Calculated properties

| Crystal | System | Method | Effective coordination number of chromium | d_mean(Cr), bond length [angstrom] | Effective coordination number of hafnium | d_mean(Hf), bond length [angstrom] | Effective coordination number of oxygen | d_mean(O), bond length [angstrom] |
|---|---|---|---|---|---|---|---|---|
| polar orthorhombic (Pca21) HfO2 with Cr on 6.25% of the cation sites and compensating vacancies on 1.56% of the O sites | stress-free, one quasi-random Hf30Cr2O63 cell | r2SCAN+rVV10 | 5.4 | 2.004 | 6.6 | 2.125 | 3.4 | 2.117 |